According to DFT (r2SCAN), antifluorite rubidium selenide (Fm-3m, cubic) has a formation enthalpy of -1.26 eV per atom.
At the r²SCAN+rVV10 level, NaPbBiSe3 (Pm) shows a formation enthalpy of -0.78 eV per atom.